Calculated properties

LC-ωPBE-D3(BJ)/SMD//B3LYP-D4 run on aqueous cleavage of the Si-H bond of Si-H at a corner of a ten-atom cage cut from silicon and capped with H, as on a (111) face (a cluster model of silicon) by F⁻ with NH4⁺, 3 further explicit waters, etchant at 1 mol/L, its parts already together, associative path (remark: this method missed its lab check) finished: overall free-energy barrier ΔG‡ (25 °C, largest climb from the reactants or any earlier minimum) = 140.6 kJ mol⁻¹, log10 of the Eyring rate constant per bond (s⁻¹) at 25 °C and 1 M preassociated etchant = -11.8
PBEsol ΔSCF on HSE06 geometries run on bilayer of a-ZrO2 on top of a-SiO2, O atom (bonded to 1 Si at 1.60 Å and 1 Zr at 2.00 Å with an angle of 102°; 2.3 Å from the defect's centre; 1.4 Å into the amorphous SiO2 from the interface) at interstitial H (charge -1; 2.5 Å into the amorphous SiO2 from the interface) in a stack (remark: atoms' shifts narrowly missed their lab check; one small model of the interface) finished: ΔBE (O 1s, same atom, with defect minus without) = -0.23 eV, O 1s chemical shift due to initial-state effects, relative to the same atom in the defect-free system = -0.25 eV, final-state (screening) contribution to the O 1s binding energy shift relative to the same atom in the defect-free structure = 0.02 eV
r2SCAN on r2SCAN+rVV10 geometries run on pristine In0.5Ga0.5As(110), F atom (in F2N; bonded to N; one of 2 alike) of reacted NF3 (split into F2N (on As) and F (on Ga and In)), coverage 0.69 per nm² (remark: the alloy is an ordered stand-in; other products may be lower; less sure, as electrons probably drifted into a level that the hole pulls down) finished: final-state Bader charge of F, including the core-hole charge = 0.16 e, screening electrons gained by the adsorbate with the core hole (Bader count, which overstates charge transfer) = 0.48
PBE0-D3(BJ) on r2SCAN+rVV10 geometries run on vitreous Al2SiO5, reaction Al-O + H2 → Al-H + H-O of one molecule with one Al-O bond, mean over 3 typical bonds (remark: barely checked against measurements; a learned potential made the glass; probably about 0.2 eV too low, to judge by coupled cluster on molecules; the search is unsure in glasses with a metal; many such bonds gave no path; at some sites the attacked bond doesn't fully break; at some sites a higher saddle may lie on the way) finished: transition state energy ETS (referenced to the free gas and pristine glass) = 2.51 eV
RPBE on rescaled rev-vdW-DF2 geometries run on Ru_Ni defect 4.3 Å beneath the Al-terminated (100) surface of NiAl (remark: the same calculation in rev-vdW-DF2 missed its lab check on pure metals; the clean slab may be magnetic) finished: Ru-for-Ni substitutional energy E_subst (reference states: pure solid Ru, pure ferromagnetic solid Ni) = -0.04 eV
rev-vdW-DF2 run on β-Si3N4(0001) with 6.0 NH2 and 6.0 NH per nm², band of the twist of NH2 bonded to Hf and Si (mixed with the wag of NH2 bonded to Hf and Si; 2 modes per cell) at the reacting site after the step N-H* + HfCl4 → N-HfCl3* + HCl, 1.5 nm² cell (remark: not checked against measurements; the product may have lower forms) finished: infrared intensity per cell for polarization perpendicular to the surface = 12 km/mol
TASK run on near-interfacial V_O defect containing 2 added H atoms, m-HfO2(001) on a-SiO2, 2.0 Å into the amorphous SiO2 from interface 1 (remark: one site in one model; shallow levels aren't counted; the passivant doesn't stay bonded at the defect) finished: lowest-formation-energy charge state at the VBM of monoclinic HfO2 = 4 e, equilibrium charge state q for EF at the monoclinic HfO2 CBM = 0.00 e
ωB97M-V/SMD//B3LYP-D4 run on Si-N bond breaking by aqueous NH4⁺/HF2⁻ etchant in the Si nitride model cluster Si(OH)2F-NHSiH3, 3 further explicit waters, etchant at 1 mol/L, its parts already together, associative path (remark: this method missed its lab check) finished: reactant-complex free energy at 25 °C, referenced to the free reactants = 18.6 kJ mol⁻¹, free energy of the Si–F bond-forming transition state TS1 relative to the isolated reactants at 25 °C = 42.2 kJ mol⁻¹, free-energy difference at 25 °C (first intermediate, an adduct, minus separated reactants) = 11.0 kJ mol⁻¹, G(TS2) − G(separated reactants) for H transfer at 25 °C = 25.2 kJ mol⁻¹, Gibbs free energy change from the separated reactants to the second intermediate, an adduct, at 25 °C = -5.7 kJ mol⁻¹, free energy of the third transition state (Si-N bond breaking) with respect to the isolated reactants at 25 °C = 1.1 kJ mol⁻¹
G0W0@ωB97X-D3(BJ)//ωB97X-D3(BJ) run on gaseous RuMeF, name: fluoro(methyl)ruthenium (remark: not checked against measurements) finished: EB of occupied level 13 (numbered from the HOMO, degenerate levels grouped) = 14.7 eV, EB of occupied level 14 (numbered from the HOMO, degenerate levels grouped) = 15.3 eV, EB of occupied level 15 (numbered from the HOMO, degenerate levels grouped) = 21.8 eV, EB of occupied level 16 (numbered from the HOMO, degenerate levels grouped) = 34.3 eV
r2SCAN+rVV10 run on vitreous MgAl2O4, one N2 molecule, at one cell's bottleneck, centred 1.59 Å from the nearest atom of the undisturbed glass, closest contact N to Mg 2.17 Å, at the transition state (remark: a learned potential made the glass; bonds of the glass change; what the saddle joins is unconfirmed; a lower path may be missing; the top is approximate, as no saddle converged) finished: highest harmonic frequency from the guest-only partial Hessian = 2420 1/cm, rigid-host harmonic frequency ω of guest mode 2 (in descending order of frequency) = 370 1/cm, guest harm. vib. freq. (3rd highest, glass fixed) = 340 1/cm, 4th highest harmonic eigenfrequency of the guest with the glass immobilised = 230 1/cm, 5th highest harmonic eigenfrequency of the guest with the glass immobilised = 150 1/cm
HSE06 hybrid DFT run on Si2N2O (Cmc21), Co on Si's site, charge +1, spin 3, about C1 symmetry, nucleus: N with 2 Si at 1.72 to 1.73 Å and 1 Co at 1.80 Å, 1.8 Å from the atom with the most spin finished: integrated p spin density inside the atomic PAW sphere = 0.307 electrons
harmonic transition-state theory on RPBE//rev-vdW-DF2 run on the reaction CCF2* → CCF* + F* on Ir(100) finished: log₁₀ of the forward rate constant kf (s⁻¹) at 200 °C = 4.5, log₁₀ of the forward rate constant kf (s⁻¹) at 300 °C = 6.0, log₁₀ of the forward rate constant kf (s⁻¹) at 400 °C = 7.0, log₁₀(k_−1/s⁻¹), reverse step, per site with θ = 1 for each reacting adsorbate, T = 300 °C = 4.2
GGA-PBEsol run on BaZrO3 perovskite with 1 Mg on Zr sites and 1 oxygen vacancy per 8 f.u., lowest arrangement found, stress-free, space group Cm, pseudocubic axes a ≤ b ≤ c (remark: the same calculation in PBEsol on the r2SCAN+rVV10 structure missed its lab check) finished: high-frequency dielectric constant along a = 4.76, bb component of the electronic dielectric tensor = 4.76, c-axis electronic dielectric constant = 4.77
LAK with a full core hole on r2SCAN geometries run on a-InGaZnO4 cooled at a rate of 270 × 10¹² K/s, O atom (of a hydroxyl; neighbours In at 2.15 Å (which has 5 O), In at 2.19 Å (6 O); H at 0.972 Å; 0.97 Å from the defect) at interstitial H (charge +1; as a hydroxyl; nearest metals Zn at 2.6 Å, In at 2.6 Å, In at 2.7 Å, Ga at 3.4 Å and Ga at 3.4 Å), 1 eV broadening, energy scale calibrated to ZnO's measured peak (remark: not checked against measurements; a learned potential made the glass) finished: maximum cross-section σ_max of the 1st of 3 O K-edge absorption peaks = 1.50 Mb, O K-edge absorption cross section at the 2nd of 3 peaks = 0.86 Mb, O K-edge absorption cross section at the 3rd of 3 peaks = 0.60 Mb
r2SCAN on r2SCAN+rVV10 geometries run on clean β-Ga2O3(010) slab, surface Ga atom (bonded to 4 O; level with the adsorbate-free surface's top heavy atom; one of 2 alike) beside intact adsorbed acetic acid, coverage 0.73 per nm² (remark: the surface is metastable, as it has a lower form; at best metastable, as a reacted form is lower; a bond of the surface opens) finished: ground-state QTAIM charge of Ga = 1.88 e, final-state Bader charge of Ga, including the core-hole charge = 2.26 e, difference between the highest and lowest initial-state Ga 2p3/2 shifts of like atoms = 0.08 eV
LAK with a full core hole on r2SCAN geometries run on amorphous phase of In-Ga-Zn-O with 1:4:1 cation stoichiometry, O atom (neighbours Ga at 1.82 Å (which has 4 O), Ga at 1.87 Å (4 O), Ga at 2.19 Å (5 O); 2.62 Å from the defect) at an O vacancy (charge +2; the missing O was bonded to 2 Ga and 1 Zn; nearest metals Ga at 1.6 Å, Ga at 2.4 Å, Zn at 2.7 Å, Ga at 3.0 Å and Ga at 3.5 Å), 1 eV broadening, energy scale calibrated to ZnO's measured peak (remark: such values missed their lab check; a learned potential made the glass; includes a lasting rearrangement of the glass) finished: O K-edge absorption onset at a cross section of 0.25 Mb = 532.24 eV, intensity-weighted mean energy of the O K-edge absorption (528–548 eV) = 538.55 eV, X-ray absorption peak energy Ep (O K edge, 1st of 3 peaks) = 533.8 eV, O K-edge absorption peak energy (2nd of 3 peaks) = 535.7 eV, E_peak (O K-edge absorption, peak 3 of 3) = 539.9 eV